Computed values

## rhombohedral Cu3TeS3F [R3m, No. 160]
DFT (r2SCAN) results
Debye temperature Θ_D from the average sound velocity: 258.3 K

## monoclinic Hf2Se3 [C2/m, No. 12], with the lattice vectors of Hf2S3
DFT (r2SCAN) results
Debye temperature Θ_D from the average sound velocity: 309.5 K

## orthorhombic In4GaB2Sb7 [Imm2, No. 44]
MACE-MPA-0 (machine-learned potential) results
Debye temperature Θ_D from the average sound velocity: 195.3 K

## monoclinic Ti2WMoC4 [C2/m, No. 12]
DFT (PBEsol) results
Debye temperature Θ_D from the average sound velocity: 772.2 K

## BaCa3O4 [Pm-3m], on the lattice of SrCa3O4
DFT (PBEsol) results
Debye temperature Θ_D from the average sound velocity: 531.3 K

## Ni2Ag3 [Immm], on the lattice of Ni2Cu3
DFT (PBEsol) results
Debye temperature Θ_D from the average sound velocity: 427.6 K

## NiAg4 [Immm], on the lattice of AuAg4
DFT (PBEsol) results
Debye temperature Θ_D from the average sound velocity: 206.6 K

## Mg3Hg2STe4 [R3m]
DFT (PBEsol) results
Debye temperature Θ_D from the average sound velocity: 164.8 K

## monoclinic IrSnTe4 [P2/m, No. 10]
rev-vdW-DF2 results
Debye temperature Θ_D from the average sound velocity: 191.9 K

## orthorhombic Mg2HgS2Te [Imm2, No. 44]
DFT (PBEsol) results
Debye temperature Θ_D from the average sound velocity: 203.9 K
harmonic average of the effective mass of holes over crystal directions: 0.608 m0

## monoclinic Be2Si2P3Sb [C2, No. 5], with the lattice vectors of Be2Si2P3As
DFT (PBEsol) results
Debye temperature Θ_D from the average sound velocity: 549.1 K

## monoclinic IrPt5 [C2/m, No. 12], under 16 GPa
DFT (PBEsol) results
Debye temperature Θ_D from the average sound velocity: 314.5 K

## orthorhombic CrRu2ZnHg [Pmmn, No. 59]
DFT (PBEsol) results
Debye temperature Θ_D from the average sound velocity: 279.1 K

## orthorhombic La4In5S13 [Pbam, No. 55]
DFT (r2SCAN) results
Debye temperature Θ_D from the average sound velocity: 257.1 K

## Ga2PAs [R-3m]
DFT (r2SCAN) results
Debye temperature Θ_D from the average sound velocity: 387.6 K

## orthorhombic Ti5Co6Cu [Immm, No. 71]
DFT (PBEsol) results
Debye temperature Θ_D from the average sound velocity: 383.9 K